Calculated properties

| formula | symmetry | functional | mean distance d_avg of the 4 nearest atoms from the Ga site [Å] |
|---|---|---|---|
| GaSbSe | Cm | r2SCAN+rVV10 | 2.515 |
| monoclinic Ga₆As₅Sb | Pm | r2SCAN | 2.491 |